Computed values

Calculations on S replacing P (SP) in Rh3P2 (C222, #21) (on 1 of 12 sublattice sites) with HSE06 hybrid DFT yield a DOS within ~0.4 eV of EF of 0.323 states/eV per atom.